DFT results

V7NbTi6S26 in #147 by r²SCAN (remark: the magnetic order is undecided) => net magnetic moment 0.00 μB per atom
WY6O12 in #148 by HSE => net magnetic moment 0.00 μB per atom
ZnInO5P in #58 by r2SCAN+rVV10 => net magnetic moment 0.00 μB per atom
TlAsS2 in R-3 by HSE => net magnetic moment 0.00 μB per atom
Ca3Hf5C5O3 in R3m by r²SCAN (remark: the magnetic order is undecided) => net magnetic moment 0.02 μB per atom
NbZrBaKO6 in #216 by r²SCAN => net magnetic moment 0.00 μB per atom
Ba2HfTiO6 in Fm-3m by r²SCAN => net magnetic moment 0.00 μB per atom
Zn8Mg30Li2O39 in #115 by r²SCAN => net magnetic moment 0.00 μB per atom
Ta3Bi2Tl2CsO12 in #166 by r²SCAN => net magnetic moment 0.00 μB per atom
Sc2GeS4 in #227 by r²SCAN => net magnetic moment 0.00 μB per atom
Ca4Sn3Te7 in I4/mmm by r2SCAN+rVV10 => net magnetic moment 0.00 μB per atom
Mg2Cu4Dy2Sr2S9 in #12 by r²SCAN (remark: 4f moments left out) => net magnetic moment 0.00 μB per atom